Simulation summary

With r²SCAN+rVV10, we obtain for I at the S position in wurtzite CdS (space group P6<sub>3</sub>mc) a Bader charge on I for defect charge state q = +1 of -0.44 e.